DFT results

- an O vacancy with added N near the interface of orthorhombic Hf0.5Zr0.5O2(100) on amorphous SiO2, 0.3 Å into the orthorhombic Hf0.5Zr0.5O2 from interface 1: HSE06 (remark: one site in one model; the passivant doesn't stay bonded at the defect; includes a wider rearrangement of the stack; its depth differs with its charge; this method missed its lab check) (+5/+3) charge transition level above the VBM of orthorhombic Hf₀.₅Zr₀.₅O₂ 1.83 eV
- O vacancy near the interface of orthorhombic Hf₀.₅Zr₀.₅O₂(100) on amorphous Al₂O₃, 0.0 Å deep in a-Al₂O₃, measured from interface 1: HSE06 (remark: one site in one model; this method missed its lab check) (+1/0) charge transition level above the VBM of orthorhombic Hf₀.₅Zr₀.₅O₂ 4.49 eV